Computed values

ErMoO4Cl (C2/m), chlorine monovacancy (V_Cl) | r2SCAN with HSE06 band edges (remark: further charges may be stable; 4f levels left out) | transition level above valence band (+1/0): 2.45 eV | transition level below conduction band (+1/0): 1.30 eV
K3AlAs2 (P-1), Si on Al's site, site 2i at 0.17 0.11 0.51 | DFT-HSE06 | transition level above valence band (+1/0): 1.12 eV | transition level below conduction band (+1/0): 0.03 eV
ZnSiAsP (Cc), zinc monovacancy (V_Zn) | r2SCAN with HSE06 band edges (remark: further charges may be stable) | transition level above valence band (+2/-1): 0.12 eV | transition level below conduction band (+2/-1): 1.69 eV | transition level above valence band (-1/-2): 0.46 eV | transition level below conduction band (-1/-2): 1.35 eV
Ba3SnP3 (P21/c), Sn vacancy | r2SCAN+rVV10 with HSE06 band edges (remark: further charges may be stable) | transition level above valence band (+2/0): 0.67 eV | transition level below conduction band (+2/0): 0.71 eV | transition level above valence band (0/-3): 0.80 eV | transition level below conduction band (0/-3): 0.58 eV | transition level above valence band (-3/-4): 0.88 eV | transition level below conduction band (-3/-4): 0.49 eV